| Formula | Space group | System | Theory | Remark | Formation energy [eV per atom] |
|---|---|---|---|---|---|
| CdSnTe₄Tl₂ | I-42m | - | SevenNet-0 (machine-learned potential) | - | -0.34 |
| CdI2-type FeBr2 | P-3m1 | sheet, 1 layer | PET-OMat-S (machine-learned potential) | doubtful: it includes the strain energy of another functional's geometry | -0.57 |